formula, space group, system, method, remark, result
HfZrO4, I41/a, "(110) surface, 3.6 Å film", DFT-PBEsol, -, VBM depth below vacuum 6.1 eV
nickel monoaluminide, -, "(110) slab, approx. thickness 8 Å, Ga instead of the outermost Al", vdW-DF, -, work function Φ 4.6 eV
SnGeSeTe, R3m, "(11-20) surface, 4.2 Å film", DFT-PBE, doubtful: it includes the strain energy of another functional's geometry, E_surf 0.2 J m⁻²
ordered HfSn0.5Ge0.5O4, "Immm, orthorhombic", -, DFT-r2SCAN, -, directional harmonic mean hole mass ⟨1/mh*⟩⁻¹ 1.701 m₀